Computed values

With PBEsol, we obtain for Ba6InGaO10 (I-42m) (+1.5% biaxial strain in the (001) plane) a volume of 17.5 Å³/atom.
With PBEsol, we obtain for HfMoN (hafnium molybdenum nitride) (P4/nmm) a volume of 12.9 Å³/atom.
With r²SCAN, we obtain for NaBiSn2O6 (sodium bismuth tin oxide) (R3) a volume of 12.9 Å³/atom.
With PET-OMAD-S (machine-learned potential), we obtain for CuZn2Al intermetallic (Pmmn) (remark: doubtful: it relaxed to a cell whose proportions differ from the given one's by over 8%) a volume of 13.5 Å³/atom.